Simulation summary

YCoSn2 (Immm)
functional: DFT (r2SCAN)
atomic volume: 21.4 A^3/atom

CaYNi2 (R3m)
functional: r2SCAN+rVV10
mean atoms-in-molecules (AIM) basin volume for Ca: 18.2 Å^3
mean atoms-in-molecules (AIM) basin volume for Y: 32.2 Å^3
mean atoms-in-molecules (AIM) basin volume for Ni: 22.0 Å^3

SrIrSb (C2/m)
functional: r2SCAN+rVV10
mean atoms-in-molecules (AIM) basin volume for Sr: 19.7 Å^3
mean atoms-in-molecules (AIM) basin volume for Ir: 27.1 Å^3
mean atoms-in-molecules (AIM) basin volume for Sb: 31.3 Å^3

Cu6IO8Br (Fm-3m)
functional: hybrid DFT (HSE06)
largest sphere-integrated Cu moment magnitude: 0.72 μB

Sc2Pd2Ga3 (C2/m)
functional: DFT (r2SCAN)
mean atoms-in-molecules (AIM) basin volume for Sc: 11.8 Å^3
mean atoms-in-molecules (AIM) basin volume for Pd: 22.2 Å^3
mean atoms-in-molecules (AIM) basin volume for Ga: 17.3 Å^3

Sc2MgH2 (I4/mmm)
functional: DFT (r2SCAN)
C_abs/V of a small sphere in water (400–700 nm): 27 μm²/μm³
C_abs/V of a small sphere in water (700–1350 nm): 5.4 μm²/μm³

SrScSb (I4/mmm)
functional: r2SCAN+rVV10
modulus of elasticity in shear: 30.4 GPa
modulus of elasticity in tension: 75.4 GPa
Poisson's ratio ν: 0.24
density: 4.69 g/cm^3
bulk modulus of elasticity: 48.4 GPa
universal elastic anisotropy index: 0.28

C4H8Cl4N3O2P3 (Cc)
functional: r2SCAN+rVV10
number of electrons in occupied 2p states per C atom: 3.0
normalized first moment of the occupied C 2p projected density of states about the VBM: -4.10 eV
number of electrons in occupied 1s states per H atom: 0.8
normalized first moment of the occupied H 1s projected density of states about the VBM: -4.61 eV
number of electrons in occupied 3p states per P atom: 1.5
normalized first moment of the occupied P 3p projected density of states about the VBM: -5.83 eV